Calculated properties

strained cells' stresses (r2SCAN+U) predicts that triclinic Pb5Ti5O14 (space group P1) has a longitudinal modulus, as AMSET was given it of 102 GPa.
strained cells' stresses (r2SCAN+rVV10) predicts that cubic mercury thioindate (space group Fd-3m) has a longitudinal modulus, as AMSET was given it of 105 GPa.
strained cells' stresses (r2SCAN+rVV10) predicts that tetragonal Ga2GeTe (space group I-42d) (temperature: 600, bands: hse06, carriers: electrons, doping: 19) has a longitudinal modulus, as AMSET was given it of 101 GPa.
strained cells' stresses (r2SCAN+U) gives triclinic CuVO3 (space group P-1) (temperature: 600, bands: hse06, carriers: electrons, doping: 19) a longitudinal modulus, as AMSET was given it of 63 GPa.